Y3FeSb (Pm-3m)
functional: HSE06
density of states within about 0.2 eV of the Fermi energy: 0.843 states/eV per atom
Voigt–Reuss–Hill shear modulus: 26.77 GPa
Hill-averaged Young's modulus: 69.66 GPa
ν (Hill average): 0.301
polycrystalline longitudinal elastic wave velocity vl: 4.078 km s⁻¹
transverse elastic wave velocity in the polycrystal: 2.175 km s⁻¹

RbSnH (P21/m)
functional: PBEsol
hole effective mass (harmonic mean over directions): 0.634 m0
Voigt–Reuss–Hill shear modulus: 8.10 GPa
Hill-averaged Young's modulus: 20.45 GPa
ν (Hill average): 0.263
polycrystalline longitudinal elastic wave velocity vl: 2.541 km s⁻¹